{"compound": "Ta8Pd", "space_group": "#139", "method": "PET-OMat-S (machine-learned potential)", "bulk modulus [GPa]": 192}